Computed values

With r2SCAN meta-GGA, we obtain for AgMg$_{4}$Pd$_{2}$Rh in R$\bar{3}$m, No. 166 (biaxially strained by +3% in the (11$\bar{2}$0) plane) a V/N of 16 Å^3/atom.